DFT results

compound, space group, system, functional, result
L12 GaPt3, Pm-3m, -, BEEF-vdW, electronic DOS in a window of about ±0.2 eV centered on the Fermi energy 0.749 states/eV per atom; mean magnitude of the group velocity on the Fermi surface 3.333 10⁵ m/s
TiSnTaSe6, P3m1, "+2% biaxial strain in the (10-10) plane, other dimensions held", BEEF-vdW, electronic DOS in a window of about ±0.2 eV centered on the Fermi energy 0.397 states/eV per atom; strain energy 3.366 meV/atom; average in-plane stress (σxx + σyy)/2 (tensile > 0) 1.079 GPa
Al2Pd, Fm-3m, +3.6% biaxial strain in the (001) plane, LAK, electronic DOS in a window of about ±0.2 eV centered on the Fermi energy 0.379 states/eV per atom; mean magnitude of the group velocity on the Fermi surface 10.66 10⁵ m/s; strain energy 17.21 meV/atom; average in-plane stress (σxx + σyy)/2 (tensile > 0) 4.126 GPa
GaLa2Ni, Amm2, -, vdW-DF-cx, electronic DOS in a window of about ±0.2 eV centered on the Fermi energy 1.015 states/eV per atom; mean magnitude of the group velocity on the Fermi surface 2.697 10⁵ m/s